Calculated properties

HfTiSi2 (space group Pmc21), (010) surface, 5.1 Å film by PBEsol -> surface energy 2.57 J/m2
α-quartz GeO2 (space group P3221) by MS2 -> theoretical band gap 3.58 eV; vs experiment: band gap 6.6 eV (hexagonal, quartz type)
Ag2PdSn (space group Pmn21) by PET-MAD-S 1.6 (machine-learned potential) (remark: without LO-TO splitting) -> highest zone-center phonon frequency 165 cm-1
MgGeN2 (space group R-3m) by PBEsol -> lattice constant a 2.964 Å, lattice constant c 14.92 Å, density 5.482 g/cm³, mean distance to the nearest neighbour 2.079 Å, shortest distance between two atoms 2.040 Å; vs experiment: MgGeN2 (Pna21): density 4.41 g/cm³ (X-ray density, X-ray powder diffraction)